r2SCAN run on SrBiO2Br [Cmcm], (010) face, terminated by Br over Sr, from the bulk band edges finished: CBM depth below vacuum = 2.8 eV
r2SCAN run on CaGa2As2 [R-3m], (01-12) face, terminated by half a layer of Ca over Ga, from the bulk band edges finished: CBM depth below vacuum = 2.2 eV